r2SCAN+rVV10+SOC gives trigonal La3NiAl5 (space group P31m, trigonal) a density of states within about 0.4 eV of the Fermi energy of 0.607 states/eV per atom.